AuHf4C2P (P-6m2, #187)
functional: optPBE-vdW
remark: doubtful: it includes the strain energy of another functional's geometry
formation enthalpy: -0.98 eV per atom